Computed values

## Ce$_{2}$MgZr$_{5}$N$_{10}$ (Cm, #8)
r2SCAN results
net moment: 0.00 μB per atom

## α-lithium ditellurite
r2SCAN results
net moment: 0.00 μB per atom